r2SCAN+rVV10 run on Mg10Al3O4(NH)2(CN2)8F in R3m finished: magnetic moment per atom = 0.00 μB/atom
r2SCAN+rVV10 run on tetragonal LiCa3MnMo3O16 in P-4, #81 finished: magnetic moment per atom = 0.00 μB/atom
r2SCAN meta-GGA run on cubic Mn3Pd in Pm-3n, #223 finished: volumetric mass density = 7.64 g/cc, E_compound − E_competing phases = 25 meV atom⁻¹, energy of cohesion = 3.69 eV per atom, density of states at the Fermi energy = 0.44 per eV per atom
r2SCAN+rVV10 run on triclinic Rb2Bi6O3S6Cl2 in P-1, #2 finished: bulk modulus B0 = 39 GPa
r2SCAN meta-GGA run on Li2SrSiSe4 in I-42m finished: magnetic moment per atom = 0.00 μB/atom
HSEsol run on monoclinic BeB12H12 in C2/m, #12 finished: calculated direct band gap = 7.03 eV, volumetric mass density = 0.99 g/cc, E_compound − E_competing phases = -102 meV atom⁻¹
r2SCAN meta-GGA run on cubic Mg2Ti3O8 in P4_332, #212 finished: energy gain upon hole self-trapping = 0.80 eV, depth of the in-gap state of the self-trapped hole = 2.13 eV
r2SCAN meta-GGA run on orthorhombic Ba2AgTaO5 in Cmcm, #63 finished: volumetric mass density = 7.32 g/cc, E_compound − E_competing phases = 34 meV atom⁻¹, energy of cohesion = 5.93 eV per atom
HSE06 hybrid DFT run on cubic GaB31N32 in P-43m, #215 finished: calculated bandgap = 5.67 eV
derived from HSE06, and from the study of doping limits (r2SCAN+rVV10, against HSE06's band edges) run on NaAlSiTeSe3 in P1 finished: Fermi energy range ΔEF between the two doping limits = 0.49 eV
r2SCAN meta-GGA run on trigonal PdCu2Be3 (10-11) surface in P-3m1, #164 finished: surface formation energy = 2.02 J m⁻²
r2SCAN meta-GGA run on orthorhombic gallium vanadate (GaVO4) in Cmcm, #63 finished: energy gain upon hole self-trapping = 0.16 eV, depth of the in-gap state of the self-trapped hole = 0.94 eV
r2SCAN+U run on rhombohedral Ni2AlTaO6 in R3, #146 finished: mean atomic volume = 10.1 Å³/atom
r2SCAN meta-GGA run on orthorhombic Hf2N2Te in Immm, #71 finished: mean atomic volume = 19.1 Å³/atom
r2SCAN meta-GGA run on monoclinic NbSbO5 in Cc, #9 finished: formation energy per atom = -2.17 eV per atom
r2SCAN meta-GGA run on Ba2Mo2O4(OH)F7 in P-1 finished: modulus of elasticity in shear = 23 GPa, Young's modulus E = 58 GPa
r2SCAN meta-GGA run on SrCaLaCu2ZnSi3 in Ama2 finished: mean atomic volume = 21.7 Å³/atom
DFT (PBEsol) run on monoclinic TiTaVCo3Sn2Bi in Cm, #8 finished: bulk modulus B0 = 158 GPa
r2SCAN meta-GGA run on triclinic Lu15TaW7TcO48 in P1, #1 finished: formation energy per atom = -3.22 eV per atom
vdW-DF3-opt2 run on rhombohedral bismuth selenide in R-3m, #166 finished: magnetic moment per atom = 0.00 μB/atom
r2SCAN meta-GGA run on YRu2Al2B in P4/mmm finished: modulus of elasticity in shear = 100 GPa, Young's modulus E = 247 GPa
r2SCAN+U run on monoclinic Cu2NiTiO4 in P2/c, #13 finished: magnetic moment per atom = 0.00 μB/atom
r2SCAN+rVV10 run on tetragonal ThNTe3 in P4/nmm, #129 finished: formation energy per atom = -0.94 eV per atom
r2SCAN+U run on Ba4La8Zn3FeO20 in P-42m finished: modulus of elasticity in shear = 55 GPa, Young's modulus E = 144 GPa
r2SCAN meta-GGA run on monoclinic Pd3Cu21Ag2Au10 (001) surface in C2/m, #12 finished: surface formation energy = 0.84 J m⁻²
r2SCAN+rVV10 run on Ba2ScInTeSe4 in Cmc21 finished: mean atomic volume = 29.8 Å³/atom
r2SCAN meta-GGA run on hexagonal rubidium tetratitanate (Rb2Ti4O9) in P6_3/m, #176 finished: magnetic moment per atom = 0.00 μB/atom
r2SCAN+rVV10 run on LiBiS2 in R-3m finished: mean atomic volume = 21.2 Å³/atom
r2SCAN meta-GGA run on AcPbGe in Cmcm, (131) surface finished: surface formation energy = 0.61 J m⁻²
DFT (PBEsol) run on tetragonal CaGeN2 in I-42d, #122 finished: magnetic moment per atom = 0.00 μB/atom
r2SCAN+rVV10 run on CsCl-type rubidium bromide in Pm-3m, #221 finished: bulk modulus B0 = 20 GPa; vs measured: bulk modulus = 14.8 GPa (CsCl structure, high-pressure phase, equation-of-state fit extrapolated to zero pressure, high-pressure X-ray diffraction)
r2SCAN+rVV10 run on hexagonal dibarium nitride (Ba2N) in P6_3mc, #186 finished: magnetic moment per atom = 0.00 μB/atom